Calculated properties

r2SCAN on PBEsol geometries run on Ta₅₄N₃₆O₁₀ in the amorphous state, melt-quenched (remark: a learned potential made the glass) finished: N(E_F) = 0.34 states/(eV atom)
DFT (r2SCAN) run on amorphous oxide with a metal composition of In:Ga:Zn = 3:2:1, Ga atom (bonded to 5 O; 3.46 Å from the defect) at an O vacancy with one H 2.4 Å away (charge -1; as H on metal; the missing O was bonded to 1 In, 1 Ga and 2 Zn; the metals nearest to the vacant site are In at 1.7 Å, In at 1.9 Å, Ga at 2.5 Å, In at 2.5 Å and In at 3.4 Å) (remark: such values missed their lab check; a learned potential made the glass; it may ionize in a larger cell; metals trap two of the electrons, and in HSE06 such forms are almost never as stable as charge +1) finished: ⁷¹Ga NMR quadrupolar coupling parameter C_Q = 14.1 MHz, EFG asymmetry parameter η = 0.18
r2SCAN+rVV10 run on α-cristobalite SiO2(101) with 4.9 single silanols per nm², reaction O-H* + CoCl2(tmeda) → O-CoCl(tmeda)* + HCl (first ligand exchange; tmeda = tetramethylethylenediamine), 1.63 nm² cell (remark: the saddle may be that of another motion) finished: change in activation energy on including ZPE, with the adsorbed state as the initial state = -0.11 eV, ZPE correction to the transition state energy, referenced to the separated reactants = -0.11 eV
DFT (r2SCAN) run on BAs (space group F-43m), In on B's site at the As core of the 90° Shockley partial, Burgers vector 1/6⟨112⟩, line along ⟨110⟩, glide plane (111), core structure: glide set, with the double-period reconstruction, one defect per 13.5 Å of line finished: d_NN(In) at the dislocation core, q = -2 = 2.47 Å, Löwdin charge on In at the dislocation core in charge state -2 = 0.15 e, distance r from the core center, most stable site, charge state -2 = 3.3 Å, percentage excess in Voronoi volume, in the pristine core, at its preferred site in charge state -2 = 9.9 %
optB88-vdW//rev-vdW-DF2 run on dissociation of adsorbed RhH(CO)₄ into adsorbed Rh(CO)₄ and H on O-precovered Rh(111) (7.9 O atoms per nm²), 1.01 nm² cell (remark: the same calculation in rev-vdW-DF2 missed its lab check on clean surfaces' barriers; the layer rearranges into a higher form than its reference, and a lower one may exist; the search may have missed a lower arrangement of the layer; the saddle is mainly another motion than the bond's breaking) finished: transition-state energy relative to the gas-phase reactant = -1.47 eV
r2SCAN ΔSCF on r2SCAN+rVV10 geometries run on NH₂- and NH-covered beta-phase Si₃N₄(101̄0) (4.5 and 4.5 per nm², respectively), surface Si atom (bonded to 3 N, and to S of the adsorbate; 1.7 Å below the adsorbate-free surface's top heavy atom) beside the adsorbed product of the step NH2* + H2S → SH* + NH3, coverage 0.76 per nm² (remark: its lab check passed, but had no case like this; the product may have lower forms) finished: Si 2p3/2 core-level binding energy (CLBE, from the surface's pre-adsorption vacuum level, aligned to one measured peak) = 105.79 eV, Si 2p3/2 core-level shift with respect to the substrate line = 0.22 eV, Si 2p3/2 BE shift from the substrate line (initial-state part only) = 0.35 eV, relaxation contribution to the Si 2p3/2 chemical shift with respect to the substrate peak = -0.13 eV
CCSD(T)//ωB97X-D3(BJ) run on gas-phase conversion of TaCl₅ to Ta(CH₃CH₂O)Cl₄ via protonolysis by CH₃CH₂OH with release of HCl (remark: the same calculation in ωB97M-V missed its lab check on transition metals' reaction enthalpies) finished: reaction enthalpy ΔH_r (298 K) = -44.9 kJ mol⁻¹
r2SCAN-D4//ωB97X-D3(BJ) run on the reactant complex of the gas-phase ligand exchange NbH2Cl3 + SiH4 → NbH3Cl2 + SiH3Cl, singlet (remark: not checked against measurements) finished: enthalpy relative to the separated reactants at 298 K = -9.2 kJ mol⁻¹